First-principles data

| compound | system | method | remark | result |
|---|---|---|---|---|
| gaseous PH2Ph | name: phenylphosphine | binary-encounter-Bethe (BEB) theory on Hartree-Fock orbitals with an ωB97M-V threshold | not checked against measurements | total ionisation cross section σ_ion for 10 eV electrons 0.272 Å²; total ionisation cross section σ_ion for 12 eV electrons 1.34 Å²; total ionisation cross section σ_ion for 15 eV electrons 3.12 Å²; total ionisation cross section σ_ion for 20 eV electrons 6.66 Å²; total ionisation cross section σ_ion for 30 eV electrons 11.8 Å²; total ionisation cross section σ_ion for 50 eV electrons 15.9 Å² |
| the reaction CH3C(CH3)NCCH2* → CH3C(CH3)NC* + CH2* on Ni/Si-terminated NiSi(111) | - | RPBE//rev-vdW-DF2 | not checked against measurements | reaction energy for separately adsorbed reactants and products -0.38 eV |